Simulation summary

Formula & Space group & Case & Method & Electron affinity by G0W0 at the most stable face [eV] \\
\hline
orthorhombic MgGeN2 & Pna21 & (010) surface & G0W0@r2SCAN, with the vacuum from r2SCAN & 2.42 \\